crystal	case	theory	remark	C_Q (e²qQ/h) of ¹⁷O [MHz]
low-density amorphous InGaZnO4 (5.53 g/cm³)	O atom (bonded to 1 In, 1 Ga and 1 Zn; 3.63 Å from the defect) at an O vacancy holding one H (charge -1; as H on metal; the missing O was bonded to 1 In, 1 Ga and 2 Zn; nearest metals Zn at 1.9 Å, Ga at 1.9 Å, In at 2.3 Å, Zn at 2.4 Å and Ga at 3.5 Å)	LAK on r2SCAN geometries	such values missed their lab check; a learned potential made the glass; it may ionize in a larger cell; metals trap two of the electrons, and in HSE06 such forms are almost never as stable as charge +1	3.78